Calculated properties

Task: estimate the rigid-ion Morse (force field) result for MgZnO2 in P3m1 (P3m1 order with 50% unlike pairs).
Answer: volume 11.8 Å^3/atom

Task: estimate the AM05 result for double perovskite InCuCs2Br6.
Answer: volume 30.9 Å^3/atom